First-principles data

SevenNet-l3i5 (machine-learned potential) predicts that ScSbSTe2 [#44] has a volume of 31.1 Å³ per atom.
DFT (r2SCAN) gives Sn5STe4 [C2/m] a volume of 30.6 Å³ per atom.
DFT (PBEsol) gives Fe2BaAs4O14 [#15] (remark: not the ground state) an average distance from the As site to its 4 nearest neighbors of 1.705 angstrom.
DFT (PBEsol) gives Co7Mn [#225] (at 9 GPa) a lattice parameter a of 6.835 angstrom, a density of 9.723 g/cm^3, a mean distance to the closest neighbouring atom of 2.417 angstrom, a shortest center-to-vertex distance in the Mn coordination polyhedron of 2.417 angstrom, a d_max from Mn to its first coordination shell of 2.417 angstrom and a ΔV/V0 of -3.820 %.
MACE-MPA-0 (machine-learned potential) predicts that Ga3Ir5 [#65] has a GH of 90.34 GPa, a Hill-averaged Young's modulus of 243.1 GPa, a ν_VRH of 0.345, a vL (polycrystal) of 4.771 km s⁻¹, a transverse sound velocity vt of the polycrystalline aggregate of 2.318 km s⁻¹ and a Debye temperature ΘD from the average sound velocity of 318.4 K.
hybrid DFT (HSE06) predicts that ZnCoBa2O2S2 [#156] (+2.4% biaxial strain in the (0001) plane) has a calculated energy band gap of 2.71 eV.
LAK gives Pt7Cr [#225] a magnetic moment per atom of 0.18 μB/atom.
vdW-DF2 gives As2Te5 [#12] (remark: doubtful: it includes the strain energy of another functional's geometry) a formation energy per atom of 0.21 eV/atom.
MACE-MPA-0 (machine-learned potential) gives Al2Cu2PtCoZr2 [#115] a volume of 15.3 Å³ per atom.
DFT (PBEsol) gives Cd5Mg2Se7 [#160] a volume of 27.6 Å³ per atom.
r2SCAN+rVV10 gives ZrSnPt2Se8 [P1] (-2% biaxial strain in the (001) plane) a lattice parameter a of 6.965 angstrom, a cell parameter along the b axis of 6.973 angstrom, a unit-cell edge length c of 13.32 angstrom, a density of 7.329 g/cm^3, a mean distance to the closest neighbouring atom of 2.549 angstrom and a shortest center-to-vertex distance in the Zr coordination polyhedron of 2.597 angstrom.
DFT (PBEsol) gives SnSi2 [P6/mmm] a formation energy per atom of 0.35 eV/atom.
DFT (r2SCAN) predicts that InMg2SrGe [#107] has a volume of 25.5 Å³ per atom.
DFT (r2SCAN) predicts that VMgO3 [#63] (-3% biaxial strain in the (010) plane) has a lattice parameter a of 5.090 angstrom, a cell parameter along the b axis of 10.37 angstrom, a unit-cell edge length c of 5.069 angstrom, a density of 3.061 g/cm^3, a mean distance to the closest neighbouring atom of 1.818 angstrom and a shortest center-to-vertex distance in the O coordination polyhedron of 1.664 angstrom.
SCAN0 gives InTlNa2Br4 [#10] (P2/m order with 46% unlike pairs) a calculated energy band gap of 4.03 eV.
HSE06+D3 predicts that CSe2 [#136] (at 3 GPa) has a frequency of the lowest Γ-point optical mode (negative values denote imaginary frequencies) of 46.61 cm^-1.